{"compound": "(110) Ca1 Ga1 Pd1 Sr1 surface", "space_group": "Amm2, No. 38", "system": "10.7 Å film", "method": "r2SCAN+SOC", "remark": "doubtful: it includes the strain energy of another functional's geometry", "specific surface energy [J m⁻²]": 0.71}
{"compound": "Ag5Cu2", "space_group": "R-3m", "method": "AM05", "remark": "doubtful: it includes the strain energy of another functional's geometry", "formation energy [eV/atom]": 0.09}
{"compound": "PdCuZn2", "space_group": "P4/mmm", "method": "rev-vdW-DF2", "electronic DOS in a window of about ±0.4 eV centered on the Fermi energy [states/eV per atom]": 0.329}
{"compound": "Mo1 O12 Y6", "space_group": "R3̄, No. 148", "system": "La_Y, 1 in 12", "method": "hybrid DFT (HSE06)", "a-axis lattice constant [angstrom]": 9.770, "length of lattice vector c [angstrom]": 9.363, "average of the 7 shortest interatomic distances from the doping site [angstrom]": 2.442, "ΔV/V (per-atom volumes) [%]": 1.588}
{"compound": "GeSbTe3", "space_group": "P21/m", "method": "r2SCAN+rVV10", "a-axis lattice constant [angstrom]": 7.073, "unit-cell edge length b [angstrom]": 4.116, "length of lattice vector c [angstrom]": 10.43, "ρ [g/cm³]": 6.315, "avg. NN distance r_NN [angstrom]": 2.878, "angle β between the conventional lattice vectors a and c [degrees]": 90.97}
{"compound": "As1 Ta1", "space_group": "I4₁md, No. 109", "system": "Cu_Ta, 1 in 18", "method": "DFT (r2SCAN)", "a-axis lattice constant [angstrom]": 3.446, "length of lattice vector c [angstrom]": 11.70, "average of the 6 shortest interatomic distances from the doping site [angstrom]": 2.617, "ΔV/V (per-atom volumes) [%]": -0.039}
{"compound": "(001) Bi1 O3 Rh1 surface", "space_group": "Pnma, No. 62", "system": "5.3 Å film", "method": "hybrid DFT (HSE06)", "ionization potential (IP) [eV]": 5.04}
{"compound": "(010) Mg1 Te3 Zn2 surface", "space_group": "Cc, No. 9", "system": "6.6 Å film", "method": "DFT (LDA)", "electron affinity (EA) [eV]": 3.56}
{"compound": "(110) Cu1 Ga1 Y2 surface", "space_group": "P4/mmm, No. 123", "system": "9.7 Å film", "method": "mBEEF", "electronic DOS in a window of about ±0.2 eV centered on the Fermi energy [states/eV per atom]": 0.725}
{"compound": "(110) Bi2 F8 Fe1 surface", "space_group": "C2/m, No. 12", "system": "11.5 Å film", "method": "DFT (r2SCAN)", "ionization potential (IP) [eV]": 3.95}
{"compound": "ordered Mg₀.₅Zn₀.₅S₀.₅Se₀.₅", "space_group": "Cm, No. 8", "system": "Li_Zn (site 1 of 3), 1 in 9", "method": "hybrid DFT (HSE06)", "remark": "doubtful: it includes the strain energy of another functional's geometry", "energy of substitution [eV]": 1.09}
{"compound": "(110) In1 Y8 Zn2 surface", "space_group": "C2/m, No. 12", "system": "14.4 Å film", "method": "DFT-PBEsol", "electronic DOS in a window of about ±0.2 eV centered on the Fermi energy [states/eV per atom]": 1.179}
{"compound": "(100) Ir2 Mg2 Sr1 surface", "space_group": "I4/mmm, No. 139", "system": "13.1 Å film", "method": "DFT (r2SCAN)", "work function φ [eV]": 3.71}
{"compound": "Ba1 In2 Te4", "space_group": "Cccm, No. 66", "system": "Se_Te (site 1 of 2), 1 in 16", "method": "hybrid DFT (HSE06)", "calculated widest DOS gap near the Fermi level E_F [eV]": 1.775, "calculated energy gap between occupied and unoccupied states [eV]": 1.775}
{"compound": "C2 In1 Nb4 Ni1", "space_group": "P6̄m2, No. 187", "method": "HISS", "electronic DOS in a window of about ±0.4 eV centered on the Fermi energy [states/eV per atom]": 0.334}
{"compound": "(010) double perovskite LiLa₂ReO₆ surface", "system": "11.3 Å film", "method": "DFT-PBEsol", "remark": "doubtful", "specific surface energy [J m⁻²]": 1.14}